DFT results

We ran HSE06 hybrid DFT on a Si dopant on a B site (5-fold site) in CsB₃H₈ [Cmcm] (1/18 substitution) and found that its computed widest band gap in the vicinity of the Fermi level is 3.138 eV, its computed energy separation between the highest filled and lowest empty states is 1.813 eV, its total spin moment per cell is 1 μ_B and its largest on-site spin moment is 0.062 μ_B.

We ran r²SCAN+rVV10 on the (001) surface of TlMnCl₃ [Pnma] (14.4 Å slab) and found that its E_surf is 0.27 J/m².

We ran MGGAC on a sheet of SnZrBr6 [C2/m] (2 layers) (remark: doubtful) and found that its direction-averaged hole mass mh (harmonic mean) is 0.311 m_e.

We ran r2SCAN meta-GGA on the (100) surface of PuMn₂Si₂ [I4/mmm] (3.8 Å slab) (remark: doubtful) and found that its work function is 3.53 eV.

When Hg substituting for Al in KAg2AlF6 [R-3] (1 in 4) is calculated with r²SCAN+rVV10, the energy of substitution is 10.07 eV.

When a neutral Mn-on-U antisite in UMnO₄ [Imma] (24-site supercell) is calculated with DFT (PBEsol), the total spin moment per cell is 21 μ_B and the largest on-site spin moment is 3.763 μ_B.

When a P dopant on a Se site (site 3 of 3) in Pb₄SnS₂Se₃ [R3m] (1/12 substitution) is calculated with HSE06 hybrid DFT, the computed widest band gap in the vicinity of the Fermi level is 0.401 eV and the computed energy separation between the highest filled and lowest empty states is 0.000 eV.

When the (100) surface of MnAlSi [P4/nmm] (9.5 Å slab) is calculated with optB86b-vdW, the DOS near EF (about ±0.2 eV) is 0.570 states/eV per atom, the spin polarisation in the vicinity of the Fermi level is -14.96 % and the largest on-site spin moment is 2.274 μ_B.

We ran DFT-LDA on a Br dopant on a Se site in HgGa₄As₄Se [R3m] (1/4 substitution) and found that its computed energy separation between the highest filled and lowest empty states is 0.000 eV.

When a neutral Cu-on-Au antisite in AuCu3Sn4 [P-3m1] (48-atom cell, from the pure elements) is calculated with r²SCAN+SOC (remark: doubtful: it includes the strain energy of another functional's geometry), the defect formation enthalpy ΔHf is 0.49 eV.

We ran r2SCAN meta-GGA on a Mn dopant on a Nb site in cubic perovskite BaNbO₃ (doped with 12.5% manganese) and found that its lattice parameter a is 4.106 angstrom, its doped-site bond distance d_avg, averaged over the 6 nearest neighbours is 2.148 angstrom and its atomic volume change ΔΩ/Ω0 is 0.421 %.

When Sc₆Zn₆Sn₂Si [C2/m] is calculated with vdW-DF2 (remark: doubtful: it includes the strain energy of another functional's geometry), the formation energy from the elements is -0.30 eV/atom.

When ThPdPb [F-43m] is calculated with r2SCAN meta-GGA, the lattice parameter a is 6.839 angstrom.

We ran HSE12s on the (110) surface of YZrCo2 [P4/mmm] (6.8 Å film) (remark: doubtful) and found that its work function is 3.62 eV.

We ran r2SCAN meta-GGA on the (100) surface of Pt₂PdNi₆ [P4₂/mnm] (7.7 Å slab) and found that its E_surf is 2.26 J/m².

We ran r2SCAN meta-GGA on the neutral Sb vacancy in CoSb₂O₆ [P-31m] (27-site supercell) (remark: not the ground state) and found that its total spin moment per cell is 10 μ_B and its largest on-site spin moment is 2.515 μ_B.